AMSET (on r²SCAN's bands) predicts that cubic O3Y2 [#206] (wavelength: 193, thickness: 2000, diameter: 50, bias: 3, gap: HSE06, bands: semilocal) has a μe in the photodiode of 88.9 cm2/V·s and a hole drift mobility in the photodiode of 18.6 cm2/V·s.
AMSET (on r²SCAN's bands) predicts that double perovskite Ba2InO6Sb (wavelength: 266, thickness: 1200, diameter: 40, bias: 3, gap: HSE06, bands: semilocal) has a μe in the photodiode of 142.2 cm2/V·s and a hole drift mobility in the photodiode of 4.8 cm2/V·s.
AMSET (on r²SCAN's bands) predicts that CdO5Sn2 [#63] (wavelength: 355, thickness: 2000, diameter: 80, bias: 5, gap: HSE06, bands: semilocal) has a μe in the photodiode of 219.9 cm2/V·s and a hole drift mobility in the photodiode of 12.3 cm2/V·s.
AMSET (on r²SCAN's bands) gives ordered Sb2Se1.5S1.5 [#11] a μe in the photodiode of 31.7 cm2/V·s and a hole drift mobility in the photodiode of 10.3 cm2/V·s.
AMSET (on r²SCAN's bands) predicts that Al10C10Ca4Mg [#160] has a μe in the photodiode of 156.5 cm2/V·s and a hole drift mobility in the photodiode of 19.5 cm2/V·s.
AMSET (on HSE06's bands) gives Ba3Bi6CaMg5 [#157] (wavelength: 980, thickness: 1000, diameter: 20, bias: 1, gap: HSE06, bands: hse06) a μe in the photodiode of 1222.1 cm2/V·s and a hole drift mobility in the photodiode of 79.8 cm2/V·s.
AMSET (on r²SCAN's bands) gives As2Ga4S3 [#36] (wavelength: 266, thickness: 1200, diameter: 40, bias: 3, gap: HSE06, bands: semilocal) a μe in the photodiode of 397.4 cm2/V·s and a hole drift mobility in the photodiode of 27.7 cm2/V·s.
AMSET (on r²SCAN's bands) gives Ca4MgS5 [I4/m] (wavelength: 248, thickness: 2000, diameter: 50, bias: 3, gap: HSE06, bands: semilocal) a μe in the photodiode of 26.3 cm2/V·s and a hole drift mobility in the photodiode of 9.0 cm2/V·s.
AMSET (on r²SCAN's bands) predicts that Al2As4InTl [#82] (wavelength: 630, thickness: 600, diameter: 10, bias: 0.5, gap: HSE06, bands: semilocal) has a μe in the photodiode of 2154.0 cm2/V·s and a hole drift mobility in the photodiode of 98.1 cm2/V·s.
AMSET (on r²SCAN's bands) predicts that BiCaO3 [#146] (wavelength: 430, thickness: 400, diameter: 20, bias: 0.8, gap: G0W0, bands: semilocal) has a μe in the photodiode of 35.7 cm2/V·s and a hole drift mobility in the photodiode of 7.7 cm2/V·s.
AMSET (on r²SCAN's bands) gives As2O8Te [#76] a μe in the photodiode of 68.1 cm2/V·s and a hole drift mobility in the photodiode of 4.5 cm2/V·s.
AMSET (on r²SCAN's bands) gives MgGa2Te2Se2 [C2] (wavelength: 430, thickness: 400, diameter: 20, bias: 0.8, gap: HSE06, bands: semilocal) a μe in the photodiode of 142.0 cm2/V·s and a hole drift mobility in the photodiode of 64.7 cm2/V·s.
AMSET (on r²SCAN's bands) predicts that AsGeK [#186] (wavelength: 630, thickness: 600, diameter: 10, bias: 0.5, gap: HSE06, bands: semilocal) has a μe in the photodiode of 918.4 cm2/V·s and a hole drift mobility in the photodiode of 139.0 cm2/V·s.
AMSET (on r²SCAN's bands) predicts that CaAs2O6 [P-31m] (wavelength: 200, thickness: 2000, diameter: 80, bias: 5, gap: HSE06, bands: semilocal) has a μe in the photodiode of 64.3 cm2/V·s and a hole drift mobility in the photodiode of 3.0 cm2/V·s.
AMSET (on HSE06's bands) gives Al32O47 [#5] (wavelength: 193, thickness: 2000, diameter: 50, bias: 3, gap: HSE06, bands: hse06) a μe in the photodiode of 102.6 cm2/V·s and a hole drift mobility in the photodiode of 3.8 cm2/V·s.
AMSET (on r²SCAN's bands) gives CdGaSSb [#31] (wavelength: 530, thickness: 600, diameter: 10, bias: 0.5, gap: HSE06, bands: semilocal, shift: 0.37) (remark: with an input set by hand) a μe in the photodiode of 1449.0 cm2/V·s and a hole drift mobility in the photodiode of 244.4 cm2/V·s.
AMSET (on r²SCAN's bands) gives GaO7SbScY [#46] (wavelength: 248, thickness: 2000, diameter: 50, bias: 3, gap: HSE06, bands: semilocal) a μe in the photodiode of 49.0 cm2/V·s and a hole drift mobility in the photodiode of 10.7 cm2/V·s.
AMSET (on r²SCAN's bands) predicts that BaO [#194] (wavelength: 248, thickness: 2000, diameter: 80, bias: 5, gap: HSE06, bands: semilocal) has a μe in the photodiode of 41.9 cm2/V·s and a hole drift mobility in the photodiode of 5.5 cm2/V·s.
AMSET (on r²SCAN's bands) predicts that tetragonal SiS2 [I-42d] (wavelength: 248, thickness: 2000, diameter: 50, bias: 3, gap: HSE06, bands: semilocal, shift: 0.4) (remark: with an input set by hand) has a μe in the photodiode of 95.7 cm2/V·s and a hole drift mobility in the photodiode of 23.9 cm2/V·s.
AMSET (on r²SCAN's bands) gives N2O21Y16 [#1] (wavelength: 266, thickness: 1000, diameter: 30, bias: 2, gap: HSE06, bands: semilocal) a μe in the photodiode of 25.9 cm2/V·s and a hole drift mobility in the photodiode of 5.2 cm2/V·s.
AMSET (on r²SCAN's bands) predicts that BiCdO3 [#146] (wavelength: 430, thickness: 400, diameter: 20, bias: 0.8, gap: HSE06, bands: semilocal, shift: 0.12) (remark: with an input set by hand) has a μe in the photodiode of 29.3 cm2/V·s and a hole drift mobility in the photodiode of 7.2 cm2/V·s.
AMSET (on r²SCAN's bands) predicts that CaP4 [#14] (wavelength: 630, thickness: 600, diameter: 10, bias: 0.5, gap: HSE06, bands: semilocal) has a μe in the photodiode of 28.1 cm2/V·s and a hole drift mobility in the photodiode of 44.1 cm2/V·s.
AMSET (on r²SCAN's bands) predicts that AgBO2 [#9] has a μe in the photodiode of 7.8 cm2/V·s and a hole drift mobility in the photodiode of 4.3 cm2/V·s.
AMSET (on r²SCAN's bands) predicts that K3NaSn4O6 [R3] (wavelength: 580, thickness: 600, diameter: 10, bias: 0.5, gap: HSE06, bands: semilocal) has a μe in the photodiode of 20.2 cm2/V·s and a hole drift mobility in the photodiode of 105.7 cm2/V·s.
AMSET (on r²SCAN's bands) gives HgZn2Te3 [Imm2] (wavelength: 670, thickness: 2500, diameter: 30, bias: 5, gap: HSE06, bands: semilocal, shift: 0.54) (remark: with an input set by hand) a μe in the photodiode of 1000.3 cm2/V·s and a hole drift mobility in the photodiode of 55.9 cm2/V·s.
AMSET (on r²SCAN+U's bands) predicts that AuCoO2 [#194] (wavelength: 530, thickness: 600, diameter: 10, bias: 0.5, gap: HSE06, bands: semilocal) has a μe in the photodiode of 353.6 cm2/V·s and a hole drift mobility in the photodiode of 352.6 cm2/V·s.
AMSET (on r²SCAN's bands) gives AlCuMg2Te4 [#121] (wavelength: 355, thickness: 2000, diameter: 80, bias: 5, gap: HSE06, bands: semilocal) a μe in the photodiode of 410.2 cm2/V·s and a hole drift mobility in the photodiode of 43.5 cm2/V·s.
AMSET (on HSE06's bands) predicts that As2In3P [#119] (wavelength: 850, thickness: 1500, diameter: 30, bias: 3, gap: HSE06, bands: hse06) has a μe in the photodiode of 6532.0 cm2/V·s and a hole drift mobility in the photodiode of 200.6 cm2/V·s.
AMSET (on r²SCAN's bands) predicts that CdP2Sn chalcopyrite (wavelength: 670, thickness: 2000, diameter: 20, bias: 3, gap: HSE06, bands: semilocal) has a μe in the photodiode of 3324.4 cm2/V·s and a hole drift mobility in the photodiode of 231.1 cm2/V·s.
AMSET (on HSE06's bands) predicts that chalcopyrite ZnGeAs2 [I-42d] (wavelength: 850, thickness: 800, diameter: 10, bias: 2.8, gap: HSE06, bands: hse06) has a μe in the photodiode of 10293.2 cm2/V·s and a hole drift mobility in the photodiode of 678.2 cm2/V·s.
AMSET (on r²SCAN's bands) predicts that HgGe2O5 [Pbam] (wavelength: 355, thickness: 2000, diameter: 80, bias: 5, gap: HSE06, bands: semilocal) has a μe in the photodiode of 239.6 cm2/V·s and a hole drift mobility in the photodiode of 3.7 cm2/V·s.
AMSET (on r²SCAN's bands) gives In2O7Si2 [#14] (wavelength: 248, thickness: 2000, diameter: 80, bias: 5, gap: HSE06, bands: semilocal) a μe in the photodiode of 65.5 cm2/V·s and a hole drift mobility in the photodiode of 1.6 cm2/V·s.